PBE+D3(BJ) run on tellurium-I, (0001) slab, 6.0 Å slab finished: ionization potential (IP) = 5.67 eV [experiment: Te (P3121): ionisation energy = 4.9 eV (photoemission threshold)]
PBEsol run on CdSrSbF (space group P4/nmm, #129), (1 0 0) slab, 6.6 Å slab finished: ionization potential (IP) = 3.15 eV
LAK run on PtSn3Se8 (space group C2/m, #12), atomically thin sheet, 1-layer slab finished: ionization potential (IP) = 6.14 eV
LDA run on HfSSe (space group C2/m, #12), atomically thin sheet, 3L finished: ionization potential (IP) = 5.83 eV
r2SCAN run on GaLuO3 (space group R3c, #161), (11-20) slab, 5.4 Å slab finished: ionization potential (IP) = 6.59 eV
LDA run on Al2In2N3As (space group Cm, #8), (0 1 0) slab, 3.5 Å slab finished: ionization potential (IP) = 5.52 eV
HSEsol run on CdI2-type nickel(IV) oxide, atomically thin sheet, 4L finished: ionization potential (IP) = 9.47 eV
HSE06 run on CsCl-type CsH (space group Pm-3m), (110) surface, 10.9 Å film finished: ionization potential (IP) = 3.46 eV
PBE+D3(BJ) run on AlGa2N3 (space group Imm2, #44), (0 1 0) slab, 14.2 Å slab finished: ionization potential (IP) = 5.87 eV
PBEsol run on hexagonal cadmium(II) telluride (space group P6_3mc, #186), (10-10) slab, 11.8 Å slab finished: ionization potential (IP) = 5.16 eV [experiment: CdTe (F-43m): ionisation energy = 5.9 eV (sum of gap and electron affinity)]
PBE+D3 run on As2Se3 (space group R-3m), sheet, 1 layer finished: ionization potential (IP) = 5.35 eV
PBEsol run on Mg4HgTe5 (space group I-4, #82), (1 0 0) slab, 5.1 Å slab finished: ionization potential (IP) = 5.60 eV
r2SCAN run on GeSiO4 (space group P2_1/c, #14), (0 1 0) slab, 6.6 Å slab finished: ionization potential (IP) = 8.91 eV
r2SCAN+rVV10 run on SnPtS2Se2 (space group C2/m), sheet, 1 layer finished: ionization potential (IP) = 6.27 eV
HSE06@PBE run on alpha-quartz-type beryllium difluoride, (0001) slab, 7.0 Å slab finished: ionization potential (IP) = 11.58 eV
r2SCAN run on Sb2Ge3O9, atomically thin sheet finished: ionization potential (IP) = 6.68 eV
PW91 run on lead(II) carbonate, (010) slab, thickness ≈ 8 Å, Se substituted for the outermost O finished: ionization potential (IP) = 4.96 eV
SCAN run on GaLiGe (space group P6_3mc, #186), (11-20) slab, 4.2 Å slab finished: ionization potential (IP) = 3.71 eV
PBE run on HgMgO2 (space group P3m1, #156), (11-20) slab, 6.7 Å slab finished: ionization potential (IP) = 5.67 eV
r2SCAN run on GaIn2NAs2 (space group Imm2, #44), (1 0 0) slab, 5.9 Å slab finished: ionization potential (IP) = 5.10 eV
BLYP+D3 run on Al3GaSb4 (space group R3m, #160), (11-20) slab, 6.5 Å slab finished: ionization potential (IP) = 4.38 eV
LDA run on In2SeS (space group R3m, #160), atomically thin sheet, 1-layer slab (remark: doubtful) finished: ionization potential (IP) = 6.37 eV
PBE run on Bi2PbTe4, atomically thin sheet finished: ionization potential (IP) = 5.41 eV
PBEsol+D3 run on zincblende magnesium selenide, (1 1 0) slab, 10.5 Å slab finished: ionization potential (IP) = 6.28 eV